[r2SCAN meta-GGA] ordered Sn₀.₅Si₀.₅O₂ [I4₁md]: electron effective mass = 0.30 m0
[DFT (PBE)] 3C-SiC, uniaxial strain ε = +2% along [001]: electron effective mass = 0.30 m0; vs observed: unstrained SiC (zincblende, F-43m): electron mass 0.31 m_e
[AM05] NaCl-type CaSe, (001) plane strained biaxially by -1% (remark: doubtful): electron effective mass = 0.37 m0
[PW91] ordered In₀.₅Al₀.₅N [R3̄m], +3.38% [11̄00]/[0001] shear strain: electron effective mass = 0.32 m0
[r2SCAN meta-GGA] As1 Ba1 Li1 [P6̄m2], P = 0.5 GPa: electron effective mass = 0.20 m0
[DFT (PBEsol)] C1 N2 Sn1 [R3̄m]: electron effective mass = 0.44 m0
[DFT (PBEsol)] dolomite CaMgC2O6 [R-3]: electron effective mass = 1.75 m0
[DFT-LDA] ScAlN2 [P3m1] (remark: doubtful): electron effective mass = 0.80 m0
[LAK] rutile MgF₂ [P4₂/mnm], uniaxial strain ε = -1% along [001]: electron effective mass = 0.52 m0
[DFT (PBE)] MgO [Fm-3m]: electron effective mass = 0.34 m0
[LDA (VWN)] LuYO3 [P3m1] (remark: doubtful): electron effective mass = 0.80 m0
[r2SCAN meta-GGA] LaLuV2O8 [I-4m2]: electron effective mass = 1.22 m0
[DFT (PBE)] Al1 Ga1 In1 P3 [P3m1], uniaxial strain ε = +0.8% along [0001]: electron effective mass = 0.12 m0
[vdW-DF] La1 Nb1 S4 [C2/c]: electron effective mass = 0.49 m0
[DFT-LDA] Al2 Ga1 N3 [I4/mmm]: electron effective mass = 0.47 m0
[DFT (PBE)] B3 ZnO, uniaxial strain ε = +1.2% along [110]: electron effective mass = 0.12 m0; vs observed: unstrained ZnO (wurtzite, P63mc): electron mass 0.24 m_e
[DFT (PBEsol)] Ag2 Cl6 Pt1 [Fm3̄m]: electron effective mass = 0.48 m0
[DFT (PBEsol)] As1 Ga1 P1 Sc1 [R3m]: electron effective mass = 0.54 m0
[DFT (PBEsol)] rock-salt SrS [Fm3̄m], +1.5% biaxial strain in (001), no Poisson relaxation (remark: doubtful): electron effective mass = 0.41 m0
[DFT (PBE)] B2AlN3 [I-4m2]: electron effective mass = 0.44 m0
[DFT (PBEsol)] zircon-type ZrSiO₄ (remark: doubtful): electron effective mass = 7.58 m0
[DFT (PBEsol)] gamma-CuI: electron effective mass = 0.14 m0; vs observed: electron mass 0.3 m_e (from emission band temperature shift, exciton-electron collision emission)
[DFT (PBEsol)] rhombohedral CdSnO₃: electron effective mass = 0.16 m0
[WC] Ga1 Sb1, P = 2 GPa (remark: doubtful: the gap is so narrow that the bands may be inverted): electron effective mass = 0.01 m0; vs observed: Ga1 Sb1 (F-43m) at ambient pressure: electron mass 0.042 m_e (averaged)